DFT results

Q: What does HSE06 (partly with r2SCAN force constants) + T-matrix and Boltzmann transport give for C on Al's site in wurtzite AlN in P63mc (charge +1, no free-carrier scattering, averaged over directions) (remark: the same calculation in r2SCAN missed its lab check on dopants that give free carriers; the defect's scattering is probably a little low)?
A: The concentration of defects at which the phonon thermal conductivity at 300 K falls by 10% is 2.1e+19 per cm³ and the concentration of defects at which the phonon thermal conductivity at 300 K falls by 50% is 3.5e+20 per cm³.

Q: What does PBEsol (partly with r2SCAN force constants) + T-matrix and Boltzmann transport give for Gd(Si) in 4H-carborundum in P63mc (4H, Si(k) site, q = -1, free-carrier scattering neglected, directionally averaged) (remark: the same calculation in r2SCAN missed its lab check on dopants that give free carriers; the defect's scattering is probably a little low; from a small supercell, whose images affect the defect strongly)?
A: The concentration of defects at which the phonon thermal conductivity at 300 K falls by 10% is 1.5e+18 per cm³ and the concentration of defects at which the phonon thermal conductivity at 300 K falls by 50% is 2.9e+19 per cm³.